DFT results

r2SCAN+rVV10 gives free-standing 2H-MoTe<sub>2</sub> monolayer with Ga at the Mo site (remark: not checked against measurements) a formation energy when neutral (from solid Ga and bcc Mo) of 2.86 eV.

r2SCAN+rVV10 gives free-standing 2H-MoSe<sub>2</sub> monolayer with an adsorbed Mg atom (remark: not checked against measurements) a neutral formation energy referenced to hcp Mg of 1.38 eV.